Simulation summary

- FeRh2Al8, (001)-cut slab, approximately 11 Å thick, indexed in the ordered unit cell, with Ga on the outermost Al sites: PBEsol calculated band gap 0.0 eV
- molybdenum borocarbide(001) surface (Cmcm), 9.1 Å thick film: r2SCAN+SOC calculated band gap 0.0 eV [experiment: bulk Mo2BC (Cmcm): band gap 0 eV (a metal, no gap)]
- Cd2SnGeP4(100) surface (I-4), 11.6 Å thick film: HSE06 calculated band gap 1.5 eV
- VMnGa (I4mm): PBEsol calculated band gap 0.0 eV